Simulation summary

Compound; Symmetry; System; Theory; Remark; Substitutional energy [eV]
copper zinc tin sulphide (Cu2ZnSnS4); I-4; Bi replacing Cu (Bi_Cu) (site 1 of 2), 1-in-10 replacement; DFT (LDA); doubtful: it includes the strain energy of another functional's geometry; 2.8
Zn4Pt4La3; C2/m; Cd replacing Zn (Cd_Zn), 1-in-12 replacement; hybrid DFT (HSE06); -; 0.3
AlB5N6; C2; Ge replacing B (Ge_B) (site 2 of 3), 1-in-20 replacement; hybrid DFT (HSE06); doubtful: the cell isn't fully relaxed; 6.4
monoclinic digallium trisulfide; Cc; I replacing S (I_S) (site 2 of 3), 1-in-18 replacement; TM; doubtful: it includes the strain energy of another functional's geometry; 1.8
fluorite-type nickel disilicide; -; Zr replacing Ni (Zr_Ni), 1-in-8 replacement; DFT (r2SCAN); -; 3.0
delafossite PdCoO2; R-3m; Au substituting for Co, 1 in 7; optB88-vdW; doubtful: it includes the strain energy of another functional's geometry; 5.4
PdPt6Mg; Fm-3m; Li replacing Mg (Li_Mg), 1-in-4 replacement; DFT (r2SCAN); doubtful; 0.7
AuHf3N; R-3m; C replacing N (C_N), 1-in-7 replacement; DFT (r2SCAN); doubtful; 1.5
Al4CuNi2Co; R-3m; Ag replacing Ni (Ag_Ni), 1-in-8 replacement; r²SCAN-L; doubtful: it includes the strain energy of another functional's geometry; 2.0
AgAuCa2; Fm-3m; Pb replacing Au (Pb_Au), 1-in-8 replacement; rMS-RPBEl; doubtful: it includes the strain energy of another functional's geometry; 0.2
hafnium indium carbide (Hf2InC); R3m; Nb replacing Hf (Nb_Hf) (site 1 of 2), 1-in-14 replacement; DFT (PBEsol); -; 0.5
Pd3RhAs8; R-3; Pt replacing Pd (Pt_Pd), 1-in-6 replacement; hybrid DFT (HSE06); -; -0.7
Al5Ag; P-3m1; Ni replacing Al (Ni_Al) (site 1 of 3), 1-in-20 replacement; hybrid DFT (HSE06); -; -0.9
kesterite copper zinc tin selenide; I-4; S replacing Se (S_Se), 1-in-20 replacement; hybrid DFT (HSE06); -; -0.1
Y2CdGe2; P4/mbm; Hg substituting for Cd, 1 in 6; BEEF-vdW; doubtful: it includes the strain energy of another functional's geometry; 0.4
MnAgIn2Se4; I-42m; Sb substituting for Se, 1 in 16; DFT (LDA); doubtful: it includes the strain energy of another functional's geometry; 0.7